With HSE06 on r2SCAN geometries, we obtain for an O atom (bonded to 1 In and 3 Zn; 3.23 Å from the defect) at an O vacancy (charge +2; the missing O was bonded to 1 In and 3 Zn; nearest metals Zn at 2.3 Å, Zn at 2.3 Å, Zn at 2.5 Å, In at 2.5 Å and Zn at 3.0 Å) in amorphous In-Zn-O with In:Zn = 1:1 (remark: such values missed their lab check; a learned potential made the glass) a quadrupole coupling C_Q of ¹⁷O of -2.91 MHz.
With r2SCAN on r2SCAN+rVV10 geometries, we obtain for a Cl atom (in Cl3Ti; bonded to Ti, and to Mo of the surface) of the adsorbed product of the step TiCl4 → TiCl3* + Cl* on Mo(110), with half a layer of O in threefold hollows (2×1) (coverage 0.89 per nm²) (remark: the product may have lower forms) a Bader charge of Cl (ground state) of -0.59 e, a Bader charge of Cl (with the core hole, counting its charge) of -0.04 e and an adsorbate's gain of Bader electrons with the core hole (which overstates the charge transfer) of 0.61.
With rev-vdW-DF2//r2SCAN+rVV10, we obtain for the reaction HfCpCl3 → C5H4Cl3Hf* + H* (by C-H scission; HfCpCl3 = trichloro(cyclopentadienyl)hafnium) on bare Ru(0001) surface (1.01 nm² supercell) (remark: r2SCAN+rVV10 missed its lab check on barriers; the adsorbed molecule has a nearly broken bond) an activation barrier (from the adsorbed state) of 1.07 eV.
With r2SCAN+rVV10, we obtain for Si(OEt)4 adsorbed on bare Cu(111) (associative (non-dissociative) adsorption at 0.67 nm⁻²) a shortest bond from adsorbate O to surface Cu of 2.35 Å and a largest change in C-O bond length on adsorption of 0.021 Å.